crystal & symmetry & system & method & remark & result \\
\hline
Hf5CN4 & R-3m & neutral Hf vacancy (site 1 of 3), 30-atom cell & PBEsol & doubtful & density of states N(E) averaged over approximately EF ± 0.4 eV 0.220 states/eV per atom \\
Cd1 Pb1 Se2 & P4/mmm, tetragonal & - & SCAN & - & density of states N(E) averaged over approximately EF ± 0.4 eV 0.131 states/eV per atom \\
Re1 S4 Ta3 Te4 & Pm, monoclinic & - & PBE+D3(BJ) & doubtful & density of states N(E) averaged over approximately EF ± 0.4 eV 0.417 states/eV per atom \\
Al1 C1 Ta1 Ti1 & P-3m1, trigonal & point defect Nb_{Ti}, 25% Nb & PBEsol & - & density of states N(E) averaged over approximately EF ± 0.4 eV 0.327 states/eV per atom \\
Ir2 Mo1 Si2 Zr1 & Pmn21, orthorhombic & point defect Pt_{Ir} (site 1 of 2), 1 in 8 & PBEsol & - & density of states N(E) averaged over approximately EF ± 0.4 eV 0.545 states/eV per atom \\
Co1 Ni1 Si4 & P4/mmm, tetragonal & under -2% of biaxial strain in the (001) plane & r2SCAN & - & density of states N(E) averaged over approximately EF ± 0.4 eV 0.172 states/eV per atom \\
Pt3 Se5 Te1 & P3m1, trigonal & - & LDA & doubtful: the average over energy may be far from the value at the Fermi level itself, and can even change the other way & density of states N(E) averaged over approximately EF ± 0.4 eV 0.287 states/eV per atom \\
O3-NaTiO2 & - & point defect Co_{Ti}, 1 in 7 & PBE & - & density of states N(E) averaged over approximately EF ± 0.4 eV 0.307 states/eV per atom \\
Lu3 S4 Sc1 & Pm-3m, cubic & neutral point defect V_{Sc}, 32-atom cell & r2SCAN & - & density of states N(E) averaged over approximately EF ± 0.4 eV 0.396 states/eV per atom \\
Al1 Co3 Fe2 & P-3m1, trigonal & - & PBE & - & density of states N(E) averaged over approximately EF ± 0.4 eV 0.496 states/eV per atom; spin polarisation near the Fermi level -20.33 %; largest single-site spin moment (m_max) 2.782 μB; Drude plasma energy ħω_p averaged over directions 5.219 eV; unscreened plasma energy in the basal plane 5.504 eV; c-axis unscreened plasma energy 4.594 eV \\
Au4 In7 Sn1 & P-43m, cubic & - & PBE & - & density of states N(E) averaged over approximately EF ± 0.4 eV 0.361 states/eV per atom \\
Ni1 Ti2 & Fm-3m, cubic & neutral point defect Ti_{Ni}, 24-atom cell & RPBE & - & density of states N(E) averaged over approximately EF ± 0.4 eV 1.528 states/eV per atom \\
C3 Nb1 Ta1 Ti1 & Imm2, orthorhombic & neutral point defect V_{C} (site 2 of 3), 30-atom cell & PBEsol & - & density of states N(E) averaged over approximately EF ± 0.4 eV 0.308 states/eV per atom \\
Ni1 P1(010) surface & Pbca, orthorhombic & 3.4 Å film & WC & - & density of states N(E) averaged over approximately EF ± 0.4 eV 0.503 states/eV per atom \\
Mo1 Nb1 Se4 & P-6m2, hexagonal & neutral point defect Nb_{i}, 24-atom cell & r²SCAN+D3(BJ) & doubtful & density of states N(E) averaged over approximately EF ± 0.4 eV 0.310 states/eV per atom \\
Co1 Mn3 Ni2 Pt2 & C2/m, monoclinic & - & PBEsol & doubtful & density of states N(E) averaged over approximately EF ± 0.4 eV 1.107 states/eV per atom; mixing energy relative to Co2PtNi and Mn2PtNi in the Cmmm structure -4.070 meV/atom \\
Cu1 Si2 Zr1 & P4/nmm, tetragonal & under -1% of biaxial strain in the (001) plane (on the ordered crystal's own axes) & LDA & - & density of states N(E) averaged over approximately EF ± 0.4 eV 0.344 states/eV per atom \\
Al1 As2 B2 P1 & P3m1, trigonal & neutral point defect V_{Al} (site 2 of 2), 48-atom cell & PBEsol & - & density of states N(E) averaged over approximately EF ± 0.4 eV 0.101 states/eV per atom \\
WMo3N4 & P-3m1 & neutral N vacancy (next to 3 Mo and 3 W), 32-atom cell & PBE & - & density of states N(E) averaged over approximately EF ± 0.4 eV 0.426 states/eV per atom \\
MoNbS2Se2 & P-6m2 & Cl substituting for Se, 1 in 8 & PBE & doubtful & density of states N(E) averaged over approximately EF ± 0.4 eV 0.295 states/eV per atom \\
Hf2WTiO8 & Cmmm & - & PBEsol & doubtful & density of states N(E) averaged over approximately EF ± 0.4 eV 0.508 states/eV per atom \\
hcp In & P63/mmc & - & r2SCAN & - & density of states N(E) averaged over approximately EF ± 0.4 eV 0.452 states/eV per atom \\
Cd1 O1 & Fm-3m, cubic & point defect In_{Cd}, 25% In & r2SCAN & - & density of states N(E) averaged over approximately EF ± 0.4 eV 0.115 states/eV per atom \\
Fe2Co6PdPtNi6 & I-42m & - & PW91 & - & density of states N(E) averaged over approximately EF ± 0.4 eV 1.127 states/eV per atom; spin polarisation near the Fermi level -50.72 %; largest single-site spin moment (m_max) 2.628 μB \\
C1 Si5 & Imm2, orthorhombic & neutral point defect C_{i}, 30-atom cell & LDA & - & density of states N(E) averaged over approximately EF ± 0.4 eV 0.130 states/eV per atom \\
Re1 S4 Sn1 & P-6m2, hexagonal & - & optB88-vdW & - & density of states N(E) averaged over approximately EF ± 0.4 eV 0.345 states/eV per atom \\
Mn6FeCu & Pm-3 & neutral Cu vacancy, 32-atom cell & PBEsol & doubtful & density of states N(E) averaged over approximately EF ± 0.4 eV 1.383 states/eV per atom \\
P2 Ru1 W1 & Pmn21, orthorhombic & point defect Zr_{W}, 25% Zr & PBEsol & - & density of states N(E) averaged over approximately EF ± 0.4 eV 0.585 states/eV per atom \\
In4 Li5 & P-3m1, trigonal & point defect Pb_{In} (next to 3 In and 11 Li), 1 in 16 & PBEsol & - & density of states N(E) averaged over approximately EF ± 0.4 eV 0.171 states/eV per atom \\
B1 Ti1 & Pnma, orthorhombic & point defect W_{Ti}, 1 in 16 & r²SCAN+rVV10 & - & density of states N(E) averaged over approximately EF ± 0.4 eV 0.448 states/eV per atom \\
krutaite (CuSe2) & - & point defect S_{Se}, 6.25% S & PBEsol & - & density of states N(E) averaged over approximately EF ± 0.4 eV 0.559 states/eV per atom \\
Al1 As2 Ga1 In4 Li8 & C2/m, monoclinic & - & PBEsol & - & density of states N(E) averaged over approximately EF ± 0.4 eV 0.291 states/eV per atom \\